Calculations on a Zn atom (bonded to 4 O; 3.13 Å from the defect) at an O vacancy holding one H (charge +1; as H on metal; the missing O was bonded to 2 In and 2 Zn; nearest metals Zn at 1.9 Å, Zn at 2.2 Å, In at 2.4 Å, In at 2.4 Å and Zn at 3.1 Å) in a-InZnO (In:Zn = 1:3) with r2SCAN (remark: not checked against measurements; a learned potential made the glass; without the cell's charged background, about 0.2 eV higher per unit of positive charge; with the core hole its sign may differ) yield an initial-state ΔBE(Zn 1s) vs. the Zn mean in the defect-free film of 0.47 eV and an initial-state zinc 1s core-electron binding energy minus that of the same atom without the defect of 0.12 eV.